Computed values

Experiment gives TeZn (F-43m) a formation enthalpy of -28.1 kcal/mol (298 K). We ran r2SCAN+rVV10 on TeZn [P6₄22] and found that its energy of formation is -0.4 eV/atom.
When Ag₂PbS₂Te [Imm2] is calculated with r2SCAN+rVV10, the energy of formation is -0.1 eV/atom.
We ran r²SCAN on Ni₉ScU₂ [R3m] and found that its energy of formation is -0.3 eV/atom.
When Mn₆SmSn₆ [P6/mmm] is calculated with r²SCAN, the energy of formation is -0.2 eV/atom.
We ran r2SCAN+rVV10 on Gd₃InO₆ [Ia3̄] and found that its energy of formation is -3.3 eV/atom.
We ran r²SCAN on Ba₂F₂O₂ [C2/m] and found that its energy of formation is -3.1 eV/atom.
We ran r²SCAN on Ag₃As₄Dy₃ [I4̄3d] and found that its energy of formation is -0.8 eV/atom.
We ran r²SCAN on AsKZn [P6₃/mmc] and found that its energy of formation is -0.6 eV/atom.
When GeLuRh [Pnma] is calculated with r2SCAN+rVV10, the energy of formation is -1.1 eV/atom.
When CrNb₄O₃₂P₈Rb₃ [P1] is calculated with HSE06, the energy of formation is -2.5 eV/atom.
When Heusler AlCo₂Zr is calculated with r2SCAN+rVV10, the energy of formation is -0.5 eV/atom.
We ran r2SCAN+D4 on Tm3N2 [R-3m] and found that its energy of formation is -1.7 eV/atom.
We ran r²SCAN on Ag3BiSe3 [R3c] and found that its energy of formation is -0.2 eV/atom.
We ran r²SCAN on Pt₇ReS₈Sn₈ [P1] and found that its energy of formation is -0.5 eV/atom.
We ran r²SCAN on B₃FeMo₄ [I4/mcm] and found that its energy of formation is -0.4 eV/atom.
When Cu2ZnSiSe4 [Pmn21] is calculated with r²SCAN, the energy of formation is -0.5 eV/atom.